DFT results

crystal, symmetry, system, method, remark, ionization potential [eV]
MgCoO2, Pmn21, "(100) surface, 6.6 Å film", PBE+U, not the ground state, 4.4
AsGaInP, R3m, "(11-20)-oriented surface, film thickness 8.3 Å", r2SCAN+D3(BJ), -, 5.3